Crystal & Space group & Theory & net magnetic moment μ [μB per atom] \\
\hline
PtGeS & P213 & r2SCAN+rVV10 & 0.0 \\
CaAu8Al4 & I4/mmm & DFT-r2SCAN & 0.0 \\